DFT results

* amorphous HfO$_{2}$ with 6.7 OH/nm², reaction O-H* + Ta(NMe2)5 → O-Ta(NMe2)4* + HNMe2 (first ligand exchange), 1.19 nm² surface cell: ωB97M-V//r²SCAN+rVV10 (remark: r2SCAN+rVV10 missed its lab check on barriers; a barrierless path may exist; one patch of a glass that a learned potential made) transition-state energy relative to the separated reactants -1.16 eV, ΔE‡_rev (adsorbed products) 0.76 eV, ΔE‡_overall, largest rise from any state to a subsequent one, desorption step included 0.40 eV